Calculated properties

Ag₃F (P2₁/m, #11) by r²SCAN → real relative permittivity (n² − k²) at 633 nm -3.9, imaginary permittivity ε″ at 633 nm 7.1
Y2ScGa9 (P4/mmm) by r²SCAN → minimum Ga–Ga interatomic distance 2.89 Å, dNN(Sc–Ga) 2.89 Å, dNN(Y–Ga) 2.97 Å